Simulation summary

wolframite NiWO<sub>4</sub>(001), 9.8 Å thick film / HSEsol (remark: not the ground state) / ionization potential: 7.93 eV
OsPt4 in R-3m, (10-11) surface, 7.1 Å film / LDA / work function: 5.85 eV
alpha-Ta / PBEsol / density of states within about 0.4 eV of the Fermi level: 1.271 states/eV per atom
AsN in No. 36, ultrathin sheet, layer count 1 / LDA / energy of formation: 0.21 eV per atom
MgCdSn2O6 in R3, neutral Mg-on-Cd antisite, 40-atom cell / PBE / mean outward shift of the defect site's first shell of neighbours: -0.116 Å / largest shift of a host atom: 0.158 Å
PbCdS<sub>2</sub>(10-10) in No. 166, 3.5 Å thick film / PBEsol / calculated smallest direct gap: 0.891 eV
ZrWC<sub>2</sub>(11-20) in No. 187, 9.3 Å thick film / PET-OMat-S (machine-learned potential) / surface energy: 3.00 J/m²
SnGeTiSiO<sub>8</sub> in No. 44, P substitutional on O (PO) (next to 1 Ge, 1 Si and 1 Ti), 1 in every 24 substituted / HSE06 / calculated widest gap near the Fermi level: 2.031 eV / calculated gap between filled and empty levels: 2.031 eV / net spin moment of the cell: 1 μB / largest spin moment on one atom: 0.392 μB
PbSiC<sub>2</sub> in No. 115, In substitutional on Pb (InPb), 1 in every 8 substituted / PBEsol (remark: doubtful) / net spin moment of the cell: 0.150 μB / largest spin moment on one atom: 0.005 μB
RuFe<sub>2</sub>Ni in No. 123 / PBE / elastic constant C12: 187.1 GPa / elastic constant C13: 127.7 GPa / elastic constant C33: 140.2 GPa / elastic constant C44: 95.83 GPa / largest spin moment on one atom: 2.740 μB / Poisson's ratio (Hill average): 0.364
Pd<sub>2</sub>Ni<sub>3</sub>, (100)-oriented film, roughly 7 Å in thickness, corresponding to a {211} face of the cubic parent / PW91 / work function: 4.96 eV
TiRu<sub>2</sub>(001) in No. 141, 17.6 Å thick film / PBE / work function: 4.53 eV